Computed values

## c-C5H5(a) → c-[CCHCHCHCH](a) + H(a) on Pt(111)
optB88-vdW//rev-vdW-DF2 results
remark: not checked against measurements
reaction energy (each species adsorbed separately): 0.89 eV

## the reaction AlCpCl2* → AlCl2* + (Cp)* on Al-terminated Ni2Al3(10-11)
RPBE//rev-vdW-DF2 results
remark: this method puts whole depositions too far uphill
reaction energy (each species adsorbed separately): -0.16 eV

## diamond (110) face with all other surface sites capped by H atoms, reaction SiH2(g) → SiH2* (addition to dangling bonds; one Si atom bonds to the bare site) at a bare C atom, adjacent C-H group, surface supercell of 1.07 nm²
r²SCAN+rVV10 results
remark: not checked against measurements; a structure isn't fully relaxed
reaction energy (from the separated reactants to the product): -2.37 eV

## CHCHCHCHCHCH(a) → CHCHCHCCHCH(a) + H(a) on the Rh(100) facet
RPBE//rev-vdW-DF2 results
remark: not checked against measurements
reaction energy (each species adsorbed separately): 0.03 eV